compound	space group	case	method	remark	result
Ti6Ni7	No. 166	neutral nickel vacancy (6-fold site), in the titanium-rich limit, using a cell of 52 atoms	GAM	doubtful: it includes the strain energy of another functional's geometry	E_f 2.21 eV
H3OBr	-	neutral oxygen vacancy in a sheet, relative to the pure elements, supercell of 35 atoms	MS-B86bl	doubtful: it includes the strain energy of another functional's geometry	E_f 4.33 eV
Ca2RhF8	No. 12	-	DFT (PBEsol)	-	density of states within about 0.4 eV of the Fermi energy 0.355 states/eV per atom; spin polarization near the Fermi level -68.49 %; maximum spin magnetic moment on a single atom 0.555 μB
SnGeS3	P21/c	sheet, 2 layers	r2SCAN+rVV10	-	me* 0.68 mₑ
ScZrN	P3m1	O substituting for N, 1 in 9	hybrid DFT (HSE06)	-	density of states within about 0.4 eV of the Fermi energy 0.513 states/eV per atom
ZrNi4Cu	No. 216	neutral zirconium on the copper site, relative to the pure elements, supercell of 24 atoms	AM05	doubtful: it includes the strain energy of another functional's geometry	E_f -0.65 eV
Ga8P5Sb3	R3	neutral Ga vacancy (next to 4 P), 32-atom cell, from the pure elements	DFT (r2SCAN)	-	E_f 2.69 eV
NaSrAs	No. 216	neutral strontium vacancy, 24-atom host supercell	PBEsol+SOC	-	M_tot per cell 1.967 μB; maximum spin magnetic moment on a single atom 0.181 μB; magnitude of the largest atomic orbital magnetic moment 0.016 μB
In2AlP3	Pm	neutral P vacancy (site 6 of 6), 24-atom cell	hybrid DFT (HSE06)	-	calculated largest energy gap near the Fermi level 0.669 eV; calculated HOMO-LUMO energy gap ΔEHL 0.000 eV
TiCo3(0001) surface	No. 166	slab thickness = 6.1 Å	MEAM (force field)	-	surface energy γ 2.48 J/m2
HfZrCN	No. 99	neutral zirconium on the hafnium site (next to 1 C and 5 N), 48-atom host supercell	DFT (r2SCAN)	-	density of states within about 0.4 eV of the Fermi energy 0.226 states/eV per atom
MgSnCoF6	No. 149	-	hybrid DFT (HSE06)	-	average volume per atom 14.1 Å3/atom
V2Ni3	Cmcm	(001) surface, 8.2 Å film	hybrid DFT (HSE06)	doubtful	magnetic moment per atom 0.79 μB/atom
CaAuGa6	No. 123	substitutional cadmium impurity at the gold site, substitution level 1/4	DFT (r2SCAN)	-	cell length a 4.480 angstrom; c-axis lattice parameter 7.913 angstrom; average distance from the dopant site to its 8 nearest neighbors 2.718 angstrom; ΔV/V (per-atom volumes) 1.908 %
Sr8TeSe3H8	C2/m	-	PET-OMat-S (machine-learned potential)	-	Hill shear modulus 18.09 GPa; VRH Young's modulus 46.99 GPa; highest Gamma-point phonon wavenumber of the calculated cell 977.4 1/cm; mixing energy relative to Sr2TeH2 and Sr2SeH2 in the I4/mmm structure 6.123 meV/atom; Voigt-Reuss-Hill Poisson ratio ν_VRH 0.299; aggregate compressional wave velocity VP 3.867 km/s
LaCoIn5	No. 123	substitutional manganese impurity at the cobalt site, substitution level 1/4	PBEsol+DMFT	-	maximum dynamically screened moment of a d shell in the paramagnetic state 3.081 μB; maximum equal-time d-shell moment 3.322 μB
FeCoNi4	No. 6	-	DFT (PBEsol)	-	cell length a 3.467 angstrom; length of lattice vector b 3.518 angstrom; c-axis lattice parameter 5.459 angstrom; density ρ 9.192 g/cm3; average nearest-neighbor distance 2.435 angstrom; average distance between Ni and its 12 nearest neighbours 2.461 angstrom
CdZn3Te4	Pmm2	-	CAM-B3LYP	-	calculated largest energy gap near the Fermi level 4.492 eV; calculated HOMO-LUMO energy gap ΔEHL 4.492 eV
Ti4SnBiN2	P-6m2	-	hybrid DFT (HSE06)	-	density of states within about 0.2 eV of the Fermi energy 0.440 states/eV per atom
In3Ga2PSb4	No. 44	-	DFT (r2SCAN)	-	average volume per atom 30.6 Å3/atom
InGaAl2B2Sb6	No. 5	-	DFT (r2SCAN)	-	shear sound speed (polycrystalline) 2.637 km/s; elastic Debye temperature θD 293.6 K
Sc5ZrSb6(010) surface	No. 12	slab thickness = 6.1 Å	DFT (PBEsol)	-	density of states within about 0.2 eV of the Fermi energy 0.630 states/eV per atom
ZrPtSi2	Cmcm	-	hybrid DFT (HSE06)	doubtful: it includes the strain energy of another functional's geometry	formation energy -0.95 eV/atom
VPd11	Cmmm	-	MACE-MPA-0 (machine-learned potential)	without LO-TO splitting	maximum zone-center phonon frequency (no LO-TO splitting) 203 1/cm
HfZr3Co4Ni4In4	P-43m	-	HSE12s	-	average volume per atom 15.9 Å3/atom
BaGe6	No. 11	-	DFT (PBEsol)	-	density of states within about 0.4 eV of the Fermi energy 0.313 states/eV per atom
HfCuGe2	P4/nmm	Y substituting for Hf, 1 in 8	r2SCAN+SOC	-	density of states within about 0.4 eV of the Fermi energy 0.365 states/eV per atom
Zr2Fe3Si	P63/mmc	Hf substituting for Zr, 8.33% Hf	PBEsol+DMFT	-	maximum dynamically screened moment of a d shell in the paramagnetic state 0.906 μB; maximum equal-time d-shell moment 1.949 μB
Cu2GeTeSe2	No. 36	-	MACE-MPA-0 (machine-learned potential)	-	K0 50 GPa
HfZr2N	No. 36	-	HSEsol	-	density of states within about 0.2 eV of the Fermi energy 0.425 states/eV per atom
pyrite PdN2	Pa-3	(001) surface, 4.8 Å film	vdW-DF-C09	doubtful: it includes the strain energy of another functional's geometry	surface energy γ 0.47 J/m2
Mo2SSeTe2	-	substitutional chlorine impurity at the selenium site in a sheet, substitution level 1/6	MACE-MPA-0 (machine-learned potential)	-	substitutional energy 0.14 eV